Simulation summary

With PBE, we obtain for Cd3In2GeO8 in Cm (-3% uniaxial strain along [100], other dimensions held) a me* of 0.17 m_0. With r2SCAN+rVV10, we obtain for GeSb2S4 in R3m (remark: without LO-TO splitting) a maximum zone-center phonon frequency (no LO-TO splitting) of 296 1/cm. With MACE-MPA-0 (machine-learned potential), we obtain for Cs2SnCdCl6 in P4/mmm (remark: without LO-TO splitting) a maximum zone-center phonon frequency (no LO-TO splitting) of 234 1/cm. With PBE, we obtain for ordered Hf0.5Zr0.5SSe in Cm (+1.5% uniaxial strain parallel to [001]) a hole effective mass (harmonic mean over directions) of 0.306 m_0.